SrGa2O4 [P2_1, no. 4], (10-1)-oriented surface by r²SCAN -> surface energy 1.25 J m⁻²
BF3 [Cmcm, no. 63] by HSE06+D3 -> calculated band gap 10.34 eV
TiNb2C3 [Immm, no. 71], spin-orbit: if heavy by r²SCAN -> logarithmic average phonon frequency ω_log in r2SCAN, including any spin-orbit correction 33.6 meV, London magnetic penetration depth of the defect-free crystal 41 nm, intrinsic coherence length ξ0 (r²SCAN, SOC-corrected where applicable) 80 nm, superconducting gap variation across the Fermi surface (r2SCAN, SOC-corrected where applicable) 35 %, product λ⟨ω²⟩ of EPC constant and mean square phonon frequency in r2SCAN, with any SOC correction 1323 meV²
Fe7Ga4Al20 [Pm-3, no. 200] by GGA-PBEsol -> net magnetization 0.00 μB per atom
Pd6AuSb [Fm-3m, no. 225] by r²SCAN -> calculated band gap 0.00 eV
ZnNiMn2O6 [R3, no. 146] by r2SCAN+U -> ΔHf -1.74 eV atom⁻¹
ZnRh2Se4 [Fd-3m, no. 227], (100)-oriented surface, alt. termination by r2SCAN+rVV10 (remark: may be polar) -> surface energy 1.04 J m⁻²
CsNb6S8 [P-6] by r²SCAN -> Allen-Dynes logarithmic average frequency ωln calculated with the r2SCAN functional 13.9 meV, intrinsic London penetration depth calculated with r²SCAN 110 nm, intrinsic coherence length ξ0 from r²SCAN 519 nm, spread of SC gap Δ(k) over the FS, r2SCAN 82 %, r2SCAN-calculated λ × mean-squared phonon energy 139 meV²
CaGeBi [Cmcm] by rev-vdW-DF2 -> ΔHf -0.47 eV atom⁻¹
Zn2AuInSn2Te8 [P222] by r2SCAN+rVV10 -> ΔHf -0.28 eV atom⁻¹
ordered Hf0.5Ti0.5V2 [F-43m, no. 216] by r²SCAN -> ρ_calc 7.42 g/cm3, E_hull (compound itself excluded from the hull) 82 meV atom⁻¹, atomisation energy per atom 4.88 eV atom⁻¹
Cu3GaS4 [I-42m, no. 121], (102)-oriented surface by r²SCAN -> surface energy 0.57 J m⁻²
IrV3O9 [C2/c, no. 15] by r2SCAN+U -> net magnetization 0.00 μB per atom
HgZn2Se3 [I-4m2, no. 119] by r2SCAN+rVV10 -> net magnetization 0.00 μB per atom
Pb4Zr3GeO12 [R3m, no. 160] by HSE -> static εr 82.8
BaAu12 [Fm-3c, no. 226] by r²SCAN -> ΔHf -0.21 eV atom⁻¹